DFT results

La2Mn2Co15 (space group R-3m)
functional: r²SCAN+SOC
La orbital moment for magnetization along the c axis: -0.021 μB
Mn orbital moment for magnetization along the c axis: 0.023 μB
orbital magnetic moment of lanthanum with spins along the a axis: -0.024 μB
orbital magnetic moment of manganese with spins along the a axis: 0.007 μB

manganosite (MnO)
functional: r²SCAN+SOC
μ<sub>orb</sub> of Mn (spins ∥ [1 1 −1]): 0.003 μB
μ<sub>orb</sub> of Mn (spins ∥ [1 −1 0]): 0.002 μB

FePO<sub>4</sub>·2H<sub>2</sub>O (space group P2<sub>1</sub>/c)
functional: r²SCAN+SOC
Fe orbital magnetic moment (spin quantization axis along [1 0 −0.06]): 0.014 μB
Fe orbital magnetic moment (spin quantization axis along [1 0 0.93]): 0.013 μB

MnPdBr<sub>6</sub> (space group C2/m)
functional: r²SCAN+SOC
Mn orbital magnetic moment (spin quantization axis along [0.47 0 1]): 0.019 μB
Mn orbital magnetic moment (spin quantization axis along b): 0.020 μB